DFT results

* V2Co2Au (No. 127): PBEsol+DMFT largest paramagnetic-state d-shell local moment at long times 0.310 μ_B, maximum short-time (τ = 0) d-shell moment 1.925 μ_B
* Heusler FeCo2Ge (Fm-3m), Ag substituting for Fe, 1 in 8: PBEsol+DMFT largest paramagnetic-state d-shell local moment at long times 2.594 μ_B, maximum short-time (τ = 0) d-shell moment 2.777 μ_B
* BaMnCO3F2 (P63/m), Cl substituting for O, 1 in 18: PBEsol+DMFT largest paramagnetic-state d-shell local moment at long times 4.889 μ_B, maximum short-time (τ = 0) d-shell moment 4.899 μ_B
* orthorhombic InS (No. 58), palladium atom occupying an indium lattice site (Pd_In), substituted fraction x = 1/16: PBEsol+DMFT largest paramagnetic-state d-shell local moment at long times 0.193 μ_B, maximum short-time (τ = 0) d-shell moment 0.817 μ_B
* La5CoAu2 (Pbam), (010) surface, 18.6 Å film: PBEsol+DMFT largest paramagnetic-state d-shell local moment at long times 0.050 μ_B, maximum short-time (τ = 0) d-shell moment 1.410 μ_B, quasi-particle mass in units of the bare band mass 1.014
* MnFeZrSi2 (No. 119), molybdenum atom occupying a zirconium lattice site (Mo_Zr), substituted fraction x = 1/5: PBEsol+DMFT largest paramagnetic-state d-shell local moment at long times 2.678 μ_B, maximum short-time (τ = 0) d-shell moment 3.029 μ_B
* B2 RuSi, rhodium atom occupying a silicon lattice site (Rh_Si), substituted fraction x = 1/16: PBEsol+DMFT largest paramagnetic-state d-shell local moment at long times 0.148 μ_B, maximum short-time (τ = 0) d-shell moment 1.418 μ_B
* ScFeAl5 (No. 123): PBEsol+DMFT largest paramagnetic-state d-shell local moment at long times 0.259 μ_B, maximum short-time (τ = 0) d-shell moment 1.655 μ_B
* RuCo2Ni2 (No. 12): PBEsol+DMFT largest paramagnetic-state d-shell local moment at long times 0.711 μ_B, maximum short-time (τ = 0) d-shell moment 1.607 μ_B, quasi-particle mass in units of the bare band mass 1.935
* NbS3-I (P-1): PBEsol+DMFT largest paramagnetic-state d-shell local moment at long times 0.061 μ_B, maximum short-time (τ = 0) d-shell moment 1.626 μ_B
* Mo2As3 (No. 187): PBEsol+DMFT largest paramagnetic-state d-shell local moment at long times 0.068 μ_B, maximum short-time (τ = 0) d-shell moment 1.757 μ_B, quasi-particle mass in units of the bare band mass 1.101
* CrCo2 (Cmcm): PBEsol+DMFT largest paramagnetic-state d-shell local moment at long times 0.237 μ_B, maximum short-time (τ = 0) d-shell moment 2.035 μ_B, quasi-particle mass in units of the bare band mass 1.472